{"formula": "Σ9 (5 5 11)/(1 1 13)[1-10] asymmetric tilt grain boundary in diamond-cubic Si", "xc": "GGA-PBEsol", "remark": "from thin grains and few k-points, so it can be tenths of an eV off; a lower structure may exist", "position of the highest occupied level relative to the bulk valence band edge [eV]": -0.10, "lowest unoccupied level with respect to the bulk conduction band bottom [eV]": 0.08}
{"formula": "the Σ17 (410)[001] symmetric tilt grain boundary in diamond-cubic C", "xc": "GGA-PBEsol", "remark": "from thin grains and few k-points, so it can be tenths of an eV off", "position of the highest occupied level relative to the bulk valence band edge [eV]": -0.38, "lowest unoccupied level with respect to the bulk conduction band bottom [eV]": -0.79}
{"formula": "Σ5 (310)[001] symmetric tilt grain boundary in rutile TiO2", "xc": "r²SCAN", "remark": "from thin grains and few k-points, so it can be tenths of an eV off; may depend on the cell's size", "position of the highest occupied level relative to the bulk valence band edge [eV]": -0.12, "lowest unoccupied level with respect to the bulk conduction band bottom [eV]": 0.05}
{"formula": "beta-Ga2O3 (111) twin GB", "xc": "GGA-PBEsol", "remark": "from thin grains and few k-points, so it can be tenths of an eV off; the two grains' band edges are offset, which narrows the gap", "position of the highest occupied level relative to the bulk valence band edge [eV]": -0.03, "lowest unoccupied level with respect to the bulk conduction band bottom [eV]": -0.13}
{"formula": "(311) twin boundary in rutile SnO2", "xc": "GGA-PBEsol", "remark": "from thin grains and few k-points, so it can be tenths of an eV off; the two grains' band edges are offset, which narrows the gap", "position of the highest occupied level relative to the bulk valence band edge [eV]": 0.14, "lowest unoccupied level with respect to the bulk conduction band bottom [eV]": 0.00}
{"formula": "the Σ5 (310)[001] symmetric tilt grain boundary in rock-salt MgO", "xc": "r²SCAN", "remark": "from thin grains and few k-points, so it can be tenths of an eV off", "position of the highest occupied level relative to the bulk valence band edge [eV]": 0.02, "lowest unoccupied level with respect to the bulk conduction band bottom [eV]": -1.54}
{"formula": "(201) twin boundary of monoclinic HfO2", "xc": "GGA-PBEsol", "remark": "from thin grains and few k-points, so it can be tenths of an eV off; the two grains' band edges are offset, which narrows the gap", "position of the highest occupied level relative to the bulk valence band edge [eV]": -0.03, "lowest unoccupied level with respect to the bulk conduction band bottom [eV]": 0.23}
{"formula": "Σ9 (114)[1-10] symmetric tilt grain boundary in diamond-cubic Ge", "xc": "r²SCAN", "remark": "from thin grains and few k-points, so it can be tenths of an eV off; a lower structure may exist; may depend on the cell's size; the boundary is a wide layer", "position of the highest occupied level relative to the bulk valence band edge [eV]": -0.35, "lowest unoccupied level with respect to the bulk conduction band bottom [eV]": 0.19}